- BaWN3 in P1: r2SCAN electron DOS effective mass 2.8 m0, NC (300 K) 1.2e+20 per cm³, energy separation to the next conduction band 0.50 eV, hole effective mass mp* 1.3 m0, DOS effective mass m*_DOS (holes) 6.4 m0, Nv at 300 K 4.1e+20 per cm³
- rhombohedral Al3CrO6 in R3, No. 146: r²SCAN+U electron DOS effective mass 19 m0, NC (300 K) 2.1e+21 per cm³, energy distance to the next-lowest conduction band with the same spin orientation 0.04 eV, hole effective mass mp* 10 m0, DOS effective mass m*_DOS (holes) 9.8 m0, Nv at 300 K 7.7e+20 per cm³
- Cu2ZnSiTe2S2 in C2: r2SCAN electron DOS effective mass 0.20 m0, NC (300 K) 2.2e+18 per cm³, energy separation to the next conduction band 0.55 eV, hole effective mass mp* 0.99 m0, DOS effective mass m*_DOS (holes) 1.7 m0, Nv at 300 K 5.8e+19 per cm³
- Ba5As3H in P63/mcm: r²SCAN+rVV10 electron DOS effective mass 1.5 m0, NC (300 K) 4.6e+19 per cm³, energy separation to the next conduction band 0.00 eV, hole effective mass mp* 0.32 m0, DOS effective mass m*_DOS (holes) 0.32 m0, Nv at 300 K 4.5e+18 per cm³
- hexagonal C9H15F3O3 in P63, No. 173: r²SCAN+rVV10 electron DOS effective mass 1.1 m0, NC (300 K) 3.1e+19 per cm³, energy separation to the next conduction band 0.42 eV, hole effective mass mp* 9.3 m0, DOS effective mass m*_DOS (holes) 13 m0, Nv at 300 K 1.2e+21 per cm³
- rhombohedral Br6CaMnRb2 in R-3, No. 148: r²SCAN+U+rVV10 electron DOS effective mass 6.1 m0, NC (300 K) 3.8e+20 per cm³, energy distance to the next-lowest conduction band with the same spin orientation 0.01 eV, hole effective mass mp* 14 m0, DOS effective mass m*_DOS (holes) 16 m0, Nv at 300 K 1.7e+21 per cm³
- Sr3PuRe2N8 in P-3m1: r2SCAN electron DOS effective mass 6.9 m0, NC (300 K) 4.5e+20 per cm³, energy distance to the next-lowest conduction band with the same spin orientation 0.33 eV, hole effective mass mp* 3.0 m0, DOS effective mass m*_DOS (holes) 3.5 m0, Nv at 300 K 1.6e+20 per cm³
- rock-salt RaS: r²SCAN+rVV10 electron DOS effective mass 1.1 m0, NC (300 K) 2.8e+19 per cm³, energy separation to the next conduction band 3.26 eV, hole effective mass mp* 1.0 m0, DOS effective mass m*_DOS (holes) 6.5 m0, Nv at 300 K 4.2e+20 per cm³
- triclinic Cl2O3RbSeY in P-1, No. 2: r2SCAN electron DOS effective mass 8.6 m0, NC (300 K) 6.4e+20 per cm³, energy separation to the next conduction band 0.00 eV, hole effective mass mp* 7.9 m0, DOS effective mass m*_DOS (holes) 7.0 m0, Nv at 300 K 4.6e+20 per cm³
- K2NaPbF8 in P2/m: r2SCAN electron DOS effective mass 11 m0, NC (300 K) 8.8e+20 per cm³, energy distance to the next-lowest conduction band with the same spin orientation 1.71 eV, exchange splitting between the conduction band minima of the two spin channels 1.70 eV, hole effective mass mp* 22 m0, DOS effective mass m*_DOS (holes) 12 m0
- monoclinic AuLaOSe in P21, No. 4: r²SCAN+rVV10 electron DOS effective mass 1.4 m0, NC (300 K) 4.1e+19 per cm³, energy separation to the next conduction band 0.04 eV, hole effective mass mp* 1.2 m0, DOS effective mass m*_DOS (holes) 2.7 m0, Nv at 300 K 1.1e+20 per cm³
- orthorhombic Bi2CdGeO6 in Pbcn, No. 60: r2SCAN electron DOS effective mass 0.39 m0, NC (300 K) 6.1e+18 per cm³, energy separation to the next conduction band 1.10 eV, hole effective mass mp* 2.8 m0, DOS effective mass m*_DOS (holes) 3.7 m0, Nv at 300 K 1.8e+20 per cm³